First-principles data

hexagonal Laves phase Os2Y (-1.5% biaxial strain in the (0001) plane) was studied in r2SCAN meta-GGA, where its cell volume per atom equals 17.6 Å³ per atom.

orthorhombic CaCl2 (Pnnm) was studied in r2SCAN meta-GGA, where its hole conductivity effective mass (directional harmonic mean) equals 3.144 m_e.

AlGaIn2Sb4 (Pm) (-1.6% biaxial strain in the (100) plane) was studied in DFT (PBEsol), where its longest Sb bond length in the first coordination shell equals 2.812 angstrom and its out-of-plane strain ε⊥ for the (100) orientation equals 1.615 %.

Within DFT (PBEsol), alpha-GaLiO2 (R-3m) (+1.2% uniaxial strain along [11-20]) (remark: doubtful) is found to have a hole conductivity effective mass (directional harmonic mean) of 1.556 m_e.

Within DFT (PBEsol), CNTaV (R3m) is found to have a density of states within about 0.2 eV of the Fermi energy of 0.420 states/eV per atom and a Fermi velocity averaged over the Fermi surface of 4.708 10⁵ m/s.

ZrMoS4 (P2/m) was studied in rev-vdW-DF2, where its density of states within about 0.2 eV of the Fermi energy equals 0.615 states/eV per atom.

CoPd (P-3m1) was studied in DFT (PBEsol) (remark: not the ground state), where its net spin moment equals 0.00 Bohr magnetons per atom. As measured, CoPd (phase not stated) has a saturation moment per atom of 1.16 μB.

fluorite-type PtSn2 (Fm-3m) was studied in MS2, where its density of states within about 0.2 eV of the Fermi energy equals 0.329 states/eV per atom and its Fermi velocity averaged over the Fermi surface equals 8.793 10⁵ m/s.

Mn3SiW2 (P63/mmc) (-1.2% uniaxial strain along [0001]) was studied in SCAN, where its net spin moment equals 0.81 Bohr magnetons per atom.

Within SevenNet-0 (machine-learned potential), GeSi7 (Cm) (started as P1) is found to have a cell volume per atom of 20.8 Å³ per atom.

CoNiPd2 (Cm) was studied in MACE-MPA-0 (machine-learned potential), where its bulk elastic modulus equals 177 GPa.

Al2AsInP2 (I-4m2) was studied in PET-OMat-S (machine-learned potential), where its lowest optical phonon frequency at Γ (imaginary shown as negative) equals 79.06 cm^-1.